[r²SCAN] In2 La3 Sc1 (space group Cmmm): plasma frequency = 2.31 eV, rms Fermi velocity = 2.65 ×10⁵ m/s, resistivity times mean free path = 26.6 ×10⁻¹⁶ Ω m², lowest plasma frequency = 2.28 eV, highest plasma frequency = 2.36 eV, resistivity times mean free path along best axis = 25.4 ×10⁻¹⁶ Ω m²